Computed values

When the (01-11) KLa12Ag3Ge4S28 surface [P3] is calculated with r2SCAN meta-GGA (remark: perhaps lowered by a distortion), the surface energy is 0.63 J/m².

When Cd31ReO16Te16 [C2] is calculated with r2SCAN meta-GGA, the formation energy is -0.74 eV per atom.

We ran r2SCAN+rVV10 on AlZr4N3 [P6_3/mmc] and found that its density is 6.37 g/cm³, its energy above competing phases is 24 meV/atom, its cohesive energy is 6.90 eV/atom and its states at Fermi level is 0.24 per eV per atom.

When Ag2ZrF7 [Cmcm] is calculated with HSE06 hybrid DFT, the calculated band gap is 2.59 eV.

We ran r2SCAN meta-GGA on Bi2TeO6 [C2/c] and found that its depth of the self-trapped hole's level is 1.18 eV and its hole self-trapping energy is 0.45 eV.

We ran r2SCAN meta-GGA on Cs3GaO3 [P2_1/c] and found that its net magnetic moment is 0.00 μB per atom.

We ran r2SCAN meta-GGA on NiPt15Se16 [Fmmm] and found that its volume is 21.4 Å³ per atom.

When ordered MgSn0.5Si0.5As2 [I-4] is calculated with r2SCAN+rVV10, the volume is 25.2 Å³ per atom.

When BaMg7Zn24O32 [P1] is calculated with r2SCANh, the formation energy is -1.95 eV per atom.

When FeAsS [P21/c] is calculated with the RPA on formation and cohesion (on r2SCAN's orbitals) (remark: from grey As), the formation energy by the RPA is -0.47 eV per atom.

We ran r2SCAN meta-GGA on HfNiGe [Pnma] (temperature: 300, doping: 20) and found that its calculated band gap with spin-orbit coupling, negative for an overlap is -0.31 eV.

We ran r2SCAN+rVV10 on ZnBeTe2 [I-42d] and found that its density is 5.43 g/cm³, its energy above competing phases is 5 meV/atom and its cohesive energy is 3.12 eV/atom.

When Ta4H3Se2S6 [P-6m2] is calculated with r2SCAN meta-GGA, the bulk modulus is 42 GPa.

We ran optB86b-vdW on CaPbTe2 [R-3m] and found that its net magnetic moment is 0.00 μB per atom.

We ran r2SCAN+rVV10 on Sr2Cu2HfSe5 [C2/m] and found that its bulk modulus is 56 GPa.

When Mn5Fe2 [C2/m] is calculated with r2SCAN meta-GGA, the bulk modulus is 88 GPa.

We ran r2SCAN+rVV10 on Sr2CeTi2O7 [I4/mmm] (remark: the magnetic order is undecided) and found that its largest atomic moment is 1.11 μB, its magnetisation is 0.03 T, its size of the spin polarisation at Fermi level is 15 % and its lead of parallel spins over the best other order is -11 meV per magnetic atom.

When In2Ga4O9 [C2/m] is calculated with r2SCAN meta-GGA, the density is 6.17 g/cm³, the energy above competing phases is 9 meV/atom and the cohesive energy is 4.78 eV/atom.

We ran revTPSS on an interstitial N atom in D03 Ta3W and found that its binding energy of one added N atom is 2.07 eV, its volume that one added N atom takes up is 7.0 Å³ and its change of the cell's net moment with one N atom added is 0.00 μB.

We ran r2SCAN meta-GGA on CaBi4O9 [P2/c] and found that its density is 8.22 g/cm³, its energy above competing phases is 25 meV/atom and its cohesive energy is 4.01 eV/atom.

We ran r2SCAN meta-GGA on Cd2Ga2O5 [R3m] and found that its volume is 12.6 Å³ per atom.

When alpha-SrCN2 is calculated with HSE06 hybrid DFT, the calculated least direct gap is 5.56 eV.

When PbCeN [P4/nmm] is calculated with r2SCAN meta-GGA, the calculated band gap is 0.00 eV.

We ran RPBE on the (100) PdAs2 surface [Pa-3] and found that its adsorption energy of O by RPBE is 1.35 eV, its adsorption energy of CO by RPBE is -0.12 eV and its adsorption energy of O less that of CO by RPBE is 1.465 eV.

When an interstitial B atom in ordered GeTe0.5Se0.5 [Pm] is calculated with a hydrogen-like model (on r2SCAN+rVV10's band mass) (remark: a hydrogen-like estimate), the defect's donor level, below the conduction-band bottom is 0.00 eV and the defect's deepest level, from the nearer band edge is 0.00 eV.

When the (110) TiRhSi surface [Pnma] is calculated with r2SCAN meta-GGA, the surface energy is 2.41 J/m².

We ran r2SCAN+rVV10 on the (10-11) ZrRuAs surface [P-62m] and found that its surface energy is 2.02 J/m².

We ran r2SCAN meta-GGA on the (10-10) CoIn8 surface [P-62m] and found that its surface energy is 0.49 J/m².

We ran r2SCAN meta-GGA on BaVTeO6 [P-31c] and found that its density is 5.10 g/cm³, its energy above competing phases is 55 meV/atom and its cohesive energy is 5.12 eV/atom.

When Er5GaS4 [I4/m] is calculated with r2SCAN+rVV10, the formation energy is -2.01 eV per atom.

We ran RPBE on the (001) Ba2Nb5O9 surface [P4/mmm] and found that its adsorption energy of whole NH3 in RPBE is -0.49 eV.

We ran r2SCAN meta-GGA on the (111) cubic Sc2O3 surface [Ia-3] and found that its semilocal ionisation energy is 6.76 eV and its semilocal electron affinity is 2.32 eV.